Calculated properties

Calculations on an O atom (bonded to 2 In and 1 Zn at 1.89 to 2.07 Å) in low-density a-InGaZnO₄ model with ρ = 4.75 g·cm⁻³ (undefected host, quenched structure no. 7) with r²SCAN with semicore states (remark: such values missed their lab check; a learned potential made the glass) yield a ¹⁷O NMR quadrupolar coupling parameter C_Q of 5.26 MHz.